Q: What does r2SCAN on HSE06 geometries give for Fe incorporated on the Zr sublattice in monoclinic O₂Zr (charge 0, spin 2, about C1 symmetry, nucleus: Fe with 6 O at 1.82 to 2.31 Å, part of the defect and with the most spin) (remark: transition-metal guests' couplings missed their lab check; the ground state is unsure; the orbital term is left out, and may be large)?
A: The A_iso(⁵⁷Fe) is -12.3 MHz and the ⁵⁷Fe dipolar hyperfine parameter A_dip (A∥ = A_iso + 2A_dip) is 3.19 MHz.

Task: estimate the PBEsol on HSE06 geometries result for interstitial Fe in 4H-CSi (4H polytype, charge -1, spin 1/2, about C1 symmetry, nucleus: Fe with 4 C at 1.98 to 2.02 Å and 6 Si at 2.19 to 2.27 Å, part of the defect and with the most spin) (remark: transition-metal guests' couplings missed their lab check; the orbital term is left out, and may be large).
Answer: A_iso(⁵⁷Fe) -10.4 MHz and ⁵⁷Fe dipolar hyperfine parameter A_dip (A∥ = A_iso + 2A_dip) 11.9 MHz

Task: estimate the DD-PBE0 on HSE06 geometries result for Fe incorporated on the In sublattice in cubic In₂O₃ (charge 0, spin 5/2, on the In site with 6 O at a mean 2.19 Å, about C2 symmetry, nucleus: Fe with 6 O at 2.02 to 2.16 Å, part of the defect and with the most spin) (remark: transition-metal guests' couplings missed their lab check; the orbital term is left out, and may be large).
Answer: A_iso(⁵⁷Fe) -20.7 MHz and ⁵⁷Fe dipolar hyperfine parameter A_dip (A∥ = A_iso + 2A_dip) -0.05 MHz

Task: estimate the r2SCAN on HSE06 geometries result for Fe incorporated on the Hf sublattice in monoclinic HfO₂ (charge -1, spin 5/2, about C1 symmetry, nucleus: Fe with 6 O at 1.96 to 2.30 Å, part of the defect and with the most spin) (remark: transition-metal guests' couplings missed their lab check; the orbital term is left out, and may be large).
Answer: A_iso(⁵⁷Fe) -17.0 MHz and ⁵⁷Fe dipolar hyperfine parameter A_dip (A∥ = A_iso + 2A_dip) 0.08 MHz